Simulation summary

* PbMnCl₂I₂ in P2/m, no. 10, 2D form, thickness of 2 layers: PBE+D3(BJ) mean nearest-neighbor separation 2.748 Å, thickness t measured between outermost atomic centres 10.33 Å, average spacing between neighboring layers 6.446 Å
* MnP-type nickel monosilicide in Pnma, no. 62, (001) surface, 8.3 Å slab: DFT (PBEsol) mean nearest-neighbor separation 2.251 Å, film thickness measured between the outermost atomic centers 6.725 Å, shortest nearest-neighbor distance 2.211 Å